Computed values

## RbHg2 in Imma, r2SCAN structure, axes a < b < c
r2SCAN with spin–orbit coupling results
average Fermi velocity: 5.39 ×10⁵ m/s

## SiBr₂Cl₂* on Si-terminated NbSi₂(10-12)
rev-vdW-DF2 results
remark: this method missed its lab check
binding energy to the surface (negative if bound): -0.47 eV
reaction energy of formation from gaseous HCl, SiH₄, HBr and H₂: -3.53 eV

## Y–Cd pair (neutral atoms, isolated), lowest electronic state found, relative to the separate atoms
scalar-relativistic CCSD(T) results
remark: not checked against measurements; less sure, as one determinant describes the pair poorly
pair interaction energy at an interatomic distance of 2.4 Å: 1.459 eV

## hydroxylated monoclinic HfO2(-111), with 2.3 terminal OH and 2.3 bridging OH per nm², reaction O-H* + AlCl3 → O-AlCl2* + HCl (first ligand exchange), 1.31 nm² cell
HSE06-D3(BJ)//r2SCAN+rVV10 results
calculated thin-slab band gap including surface states before the reaction: 5.93 eV
vacuum-referenced highest occupied level of the unreacted slab: -7.75 eV
lowest unoccupied orbital energy of the unreacted slab on the vacuum scale: -1.82 eV

## clean Ru(0001), dicarbonyl(cyclopentadienyl)cobalt adsorbed on a full inhibitor layer of acetylacetone (enol) (bound by Hacac → C5H7O2* + ½ H2; 2.5 per nm²), 1.57 nm² cell
transition-state theory on rev-vdW-DF2//r2SCAN+rVV10 results
remark: not checked against measurements; it binds more strongly between the inhibitors; rates may be too high at low temperature; with estimated vibrations
Arrhenius E_a for molecular desorption at 250 °C: 0.50 eV
common logarithm of k_des in s⁻¹ for the molecularly adsorbed species leaving intact at 150 °C: 11.2
common logarithm of k_des in s⁻¹ for the molecularly adsorbed species leaving intact at 250 °C: 12.4
common logarithm of k_des in s⁻¹ for the molecularly adsorbed species leaving intact at 350 °C: 13.1

## OH-functionalized amorphous SiO₂ at 4.1 OH/nm², etch step (*O)2SiCl2 + HCl(g) + H2O(g) → (*O)SiCl3 + *OH + H2O(g) (HCl breaking the Si-O back bond, with H2O as the proton's relay; once the site has reacted with 1 HCl), at the Si that starts bonded to O at 1.60, O at 1.61, Cl at 2.02 and Cl at 2.04 Å, whose 1.61 Å bond breaks, 1.45 nm² cell
RPBE//r2SCAN+rVV10 results
remark: r2SCAN+rVV10 missed its lab check on barriers; one patch of a glass that a learned potential made; one site of one small amorphous model; the surface is metastable, as it has a lower form
barrier height ΔE‡ above the adsorbed pre-reaction complex: 1.19 eV
saddle-point energy relative to the separated-reactant asymptote: 0.81 eV
reverse barrier height measured from the adsorbed product state: 1.02 eV
ΔE_overall (maximum of later-state minus earlier-state energy, incl. desorption): 1.20 eV

## reaction 2 MoO2Cl2(g) + 8 HCOOH(g) → Mo(s) + MoCl4(g) + 8 CO2(g) + 4 H2(g) + 4 H2O(g)
rev-vdW-DF2 results
remark: this method missed its lab check, putting depositions too far uphill
electronic energy change of the reaction, ΔE: 0.67 eV
reaction Gibbs energy at 200 °C with all gaseous species at partial pressures of 1 bar: -4.03 eV
reaction Gibbs energy at 300 °C with all gaseous species at partial pressures of 1 bar: -4.84 eV
reaction Gibbs energy at 400 °C with all gaseous species at partial pressures of 1 bar: -5.67 eV

## substrate-free film of 6 cation layers cut parallel to (0001) from a wurtzite-type AlN crystal (P63mc), 2×2 cell, with 3 × (F⁻ added on the positive face and H⁺ added on the negative face) per 33 Å² cell
one-shot HSE06 on r2SCAN+rVV10 orbitals and geometries results
remark: not checked against measurements; sensitive to the arrangement of H; the k-mesh can miss a band edge
bulk-referenced electron affinity (positive polarization face): 4.60 eV
electron affinity χ of the negatively poled surface, referenced to the bulk conduction band minimum: -0.78 eV

## SiF₂CH₃ on Ir(111)
rev-vdW-DF2 results
remark: this method missed its lab check
reaction energy of formation from gaseous CH₄, SiH₄, HF and H₂: -3.72 eV

## amorphous In-Ga-Zn oxide (In:Ga:Zn = 3:1:1), O atom (bonded to 2 In, 1 Ga and 1 Zn at 1.87 to 2.27 Å), defect-free, quenched sample 3
r²SCAN results
remark: such values missed their lab check; a learned potential made the glass
NQCC C_Q for ¹⁷O: -1.67 MHz
EFG asymmetry parameter η: 0.77

## amorphous In-Zn mixed oxide with a molar In-to-Zn ratio of 1:1, O atom (neighbours Zn at 2.02 Å (which has 3 O), Zn at 2.03 Å (5 O), In at 2.06 Å (5 O), In at 2.15 Å (5 O); 2.67 Å from the defect) at an O vacancy (charge 0; the missing O was bonded to 3 In and 1 Zn; nearest metals Zn at 1.8 Å, In at 2.0 Å, In at 2.5 Å, In at 2.7 Å and Zn at 2.8 Å)
r2SCAN ΔSCF results
remark: not checked against measurements; a learned potential made the glass
O 1s core-level shift (CLS) from the mean O binding energy in the pristine film: 0.23 eV

## the gas-phase dissociative ionization e⁻ + InMe2(OAc) → InMe(OAc) + CH3⁺ + 2 e⁻
ωB97M-V//ωB97X-D3(BJ) results
remark: not checked against measurements
thermochemical threshold E_th(0 K): 12.55 eV

## NH₂/NH-terminated β-Si₃N₄(10-10) (4.5 NH₂ nm⁻², 4.5 NH nm⁻²), band of the symmetric N-H stretch of hydrogen-bonded NH2 bonded to Si (6 modes per cell), 1.3 nm² cell
rev-vdW-DF2 results
mean length of the bonds involved in the stretch: 1.027 Å

## intermediate in the aqueous oxidation of the Ge-Ge bond of GeH(GeH3)(OH)-GeH3 (a cluster model of germanium) by H2O2, 3 further explicit waters, etchant at 1 mol/L, multistep oxidation; at this point: adduct
B3LYP-D4/C-PCM results
internuclear distance of the scissile Ge–Ge bond to the leaving group: 2.439 Å

## FeSi-type RuSi in P213, interstitial Fe, in the growth that favours it most, with chemical potentials relative to the elements of -0.04 eV for Fe
r2SCAN with HSE06 band edges results
remark: an unsure finite-size correction; a lower state may be missing; the defect may not keep this charge in a larger cell; not checked against measurements
defect formation energy of the -3 charge state for E_F at the valence band edge: 6.48 eV
defect formation energy of the -4 charge state for E_F at the valence band edge: 7.14 eV

## a free-standing (101) film of 5 cation layers cut from tetragonal (P42/nmc) ZrO2, indexed on a 3.6 × 3.6 × 5.2 Å cell, with 4 × (O added as a peroxide) on each face per 45 Å² cell
r2SCAN+rVV10 results
remark: not checked against measurements
interplanar spacing of cation planes 1 and 2, indexed from the surface with the higher vacuum energy level: 3.063 Å
interplanar spacing of cation planes 2 and 3, indexed from the surface with the higher vacuum energy level: 2.974 Å
interplanar spacing of cation planes 3 and 4, indexed from the surface with the higher vacuum energy level: 3.002 Å
interplanar spacing of cation planes 4 and 5, indexed from the surface with the higher vacuum energy level: 3.128 Å

## polar o-ZrO₂ with 6.25% of the cations replaced by Y and 1.56% of the O sites left vacant as compensation, clamped to the polar phase's (001) plane at +3% biaxial strain, in its own lowest orientation, one quasi-random Zr30Y2O63 cell
GGA-PBEsol results
remark: not checked against measurements
film energy relative to the polar orthorhombic phase (Pca2_1) film: -22.0 meV per formula unit

## H interstitial in amorphous In-Ga-O (In:Ga = 3:1), 180-atom sample no. 8
HISS results
remark: a learned potential made the glass; not checked against measurements
+1/-1 charge-state transition level measured downward from the CBM (each charge at its preferred site, non-hydride configurations excluded at -1): -1.11 eV
(+1/-1) charge transition level below the conduction band minimum, between the most stable site of each charge state: -0.53 eV

## 2H-MoSe₂ in P6₃/mmc, no. 194, nitrogen in an interstitial position
r2SCAN+rVV10 with HSE06 band edges results
remark: a lower state may be missing
max. stable charge state q: 1 e
lower end of the stable charge-state range: -1 e

## Cl-covered Ge(001)-2×1, reaction GeH4(g) + Cl* → H* + GeH3Cl(g) (exchange with a surface group; the two bonds swap partners) at a surface Sn atom next to Ge, 2.56 nm² cell
HSE06-D3(BJ)//r2SCAN+rVV10 results
remark: not checked against measurements
ΔE‡ (from the adsorbed state): 1.31 eV
ΔE_TS with reactants at infinite separation as reference: 1.08 eV
activation energy of the reverse reaction starting from the adsorbed products: 1.16 eV
ΔE‡_overall, largest rise from any state to a subsequent one, desorption step included: 1.31 eV

## Si, substitutional platinum, charge +1, 1 unpaired electron, no free-carrier scattering, 1e20 defects/cm³
r2SCAN + T-matrix and Boltzmann transport results
remark: this method missed its lab check on dopants that give free carriers; leaves out scattering by the defect's spin or reorientation; rough, as its electronic state depends on the k-points
lattice thermal conductivity reduction at 300 K: 74 %
increase in inverse thermal conductivity at 300 K: 17 m K/kW

## aniline adsorbed on Si0.5Ge0.5(100), with OH on each dimer's Si and H on its Ge, on alternate sides of the row, coverage 0.82 per nm², intact
r2SCAN+rVV10 results
remark: one random arrangement of the alloy
net Bader charge of the adsorbate: 0.06 e
E_vac(after adsorption) − E_vac(before adsorption): -0.18 eV

## polar o-HfO₂ with 9.38% of the cations replaced by Ca and 4.69% of the O sites left vacant as compensation, stress-free, one quasi-random Hf29Ca3O61 cell
GGA-PBEsol results
remark: the polar phase is strongly distorted; a more distorted form of the stress-free polar phase is lower; linear only in small fields
one third of the trace of the static dielectric tensor at fixed strain: 26.1
clamped static relative permittivity along a (long axis): 21.4
static relative permittivity ε_r along the b axis at constant strain: 24.9
static dielectric constant along the polar c axis at fixed strain: 31.9

## aqueous conversion of [Fe(NO2)(H2O)5]²⁺ (pentagonal bipyramidal, sextet, ligand bound by 2 O) to [Fe(NO2)(H2O)4]²⁺ (octahedral, sextet, ligand bound by 2 O), balanced by liquid water; ligand, in any protonation state: nitrite
ωB97M-V/SMD//B3LYP-D4 with no outer waters results
remark: not checked against measurements
ΔG⦵ at 25 °C: 18.2 kJ mol⁻¹

## amorphous InGaZnO₄ with a low mass density of 4.75 g cm⁻³, O atom (bonded to 1 In and 2 Zn at 1.92 to 2.05 Å), defect-free, quenched sample 4
r2SCAN with semicore states results
remark: such values missed their lab check; a learned potential made the glass
NQCC C_Q for ¹⁷O: 3.21 MHz

## transition state in the aqueous oxidation of the Ge-Ge bond of GeH3-GeH3 (a cluster model of germanium) by peracetic acid, 3 further explicit waters, etchant at 1 mol/L, one-step oxidation; at this point: 2 Ge-O bonds form, Ge-Ge breaks and O-O breaks
ωB97M-V/SMD//B3LYP-D4 results
remark: probably too high, as this functional overestimates saddles with a long O-O bond
Wiberg index of the scissile Ge–Ge bond to the leaving group: 0.69
intrinsic atomic orbital (IAO) charge on the Ge center: 0.36 e
intrinsic atomic orbital (IAO) charge of the departing germanium: 0.39 e
bond order (Wiberg) of the nascent Ge–O bond: 0.23

## a-WO₃ with 4.1 OH/nm² (W native oxide model), reaction MoCl5 → MoCl4* + Cl* at a full inhibitor layer of bis(dimethylamino)dimethylsilane (bound by SiMe2(NMe2)2 + 2 H* → SiC4H13N* + C2H7N; 2.0 per nm²), less one molecule per cell,, 1.46 nm² cell
rev-vdW-DF2//r2SCAN+rVV10 results
remark: not checked against measurements; one patch of a glass that a learned potential made
adsorbed-product state energy with respect to the isolated reactants: -1.10 eV

## amorphous SiBCN with 8 at.% H (Si₂₈B₂₄N₅₄C₈H₁₀ model), reaction B-C + H2 → B-H + H-C of one molecule with one B-C bond, mean over 3 typical bonds
r2SCAN+rVV10 results
remark: this method missed its lab check on reaction energies; the glass is a bond-switching model; this glass's gap and easiest reactions may be those of defects
energy of the product minus that of the free molecule plus the empty glass: 0.45 eV

## the reaction Co(CO)3(NO)* → Co(CO)3* + NO* on Si-terminated CoSi2(111) precovered with 16.1 Si per nm², 1.12 nm² cell
harmonic transition-state theory on RPBE//rev-vdW-DF2 results
log10 k_b (s⁻¹ per site, unit coverages) at 300 °C: 10.4
log10 of the fraction of gas-phase collisions with the surface that lead to reaction at 300 °C: -18.2

## a-SiC:H with 42 at.% H (modeled as Si₄₀C₄₄H₆₀), one H2 molecule, at one cell's bottleneck, in a ring of 12 Si and 12 C atoms, centred 1.54 Å from the nearest atom of the undisturbed glass, closest contact H to H 1.50 Å, at the transition state
r2SCAN+rVV10 results
remark: the glass is a bond-switching model
highest harmonic eigenfrequency of the guest with the glass immobilised: 4320 cm-1
2nd largest harmonic wavenumber of the guest species with the host immobilized: 840 cm-1
3rd largest harmonic wavenumber of the guest species with the host immobilized: 570 cm-1
4th highest harmonic frequency of the guest (host atoms fixed): 320 cm-1
5th highest harmonic frequency of the guest (host atoms fixed): 250 cm-1

## the aqueous cleavage of the Si-F bond of Si(OSiH3)(OH)2-F (a cluster model of fluorinated SiO2) by acid hydrolysis with H3O⁺, 3 further explicit waters, etchant at 1 mol/L, associative path
LC-ωPBE-D3(BJ)/SMD//B3LYP-D4 results
remark: this method missed its lab check; probably too high, as the hydronium must stay beside the bond
Gibbs energy change ΔG for forming the prereaction complex from the separated reactants at 25 °C: 34.6 kJ mol⁻¹
free energy of the Si–O bond-forming transition state TS1 relative to the isolated reactants at 25 °C: 71.3 kJ mol⁻¹
G(first intermediate, adduct) − G(separated reactants) at 25 °C: 62.5 kJ mol⁻¹
TS2 free energy referenced to the free reactants (H-transfer step, T = 25 °C): 86.2 kJ mol⁻¹
Gibbs energy ΔG of the 2nd intermediate (addition complex) relative to the infinitely separated reactants at 25 °C: 80.1 kJ mol⁻¹
G(TS3, Si-F breaking + H transfer) − G(separated reactants) at 25 °C: 103.2 kJ mol⁻¹

## gas-phase ion-pair formation e⁻ + BMe2Br → BMe2⁺ + Br⁻ + e⁻
ωB97M-V//ωB97X-D3(BJ) results
remark: not checked against measurements
thermochemical threshold E_th(0 K): 7.19 eV